DFT results

(210) cubic Lu₃GaN surface [Pm3̄m] by r²SCAN → vacuum work function 3.4 eV
monoclinic Na₂PdTeS [Cm] by rev-vdW-DF2 → calculated band gap 0.5 eV
orthorhombic LiAg₃Si₂O₆ [Pca2₁], temperature: 300 by HSE06 → largest eigenvalue of the κl tensor at 300 K (HSE06 + BTE) 1.43 W/(m K), isotropic average of κl at 300 K in the absence of isotopic disorder (HSE06 Boltzmann transport calculation) 1.13 W/(m K), 4-phonon scattering normalised by total scattering for heat-transporting modes at 300 K (phonon Boltzmann equation, HSE06 hybrid DFT) 15.6 %, Λ50 at 300 K (phonon BTE, HSE06) 2.2 nm, lattice contribution to the a-axis thermal conductivity at 300 K (HSE06 + BTE) 1.01 W/(m K), HSE06 phonon thermal conductivity in the b direction at 300 K from Boltzmann transport theory 1.43 W/(m K)
orthorhombic Cu₂TiTe₃ [Pmmn] by r²SCAN+rVV10 → energy relative to competing phases 53 meV atom⁻¹
Ag2In2TeSe3 [C2] by r²SCAN+rVV10 → incompressibility 51 GPa
trigonal Ta₆B₅S₆ [P31m] by r²SCAN → net magnetization 0.0 μB/atom
cubic KBi₂ [Fd3̄m] by r²SCAN → modulus of rigidity 8 GPa, Young's modulus of elasticity 23 GPa
triclinic CaBi₂O₄ [P1] by r²SCAN → modulus of rigidity 17 GPa, Young's modulus of elasticity 43 GPa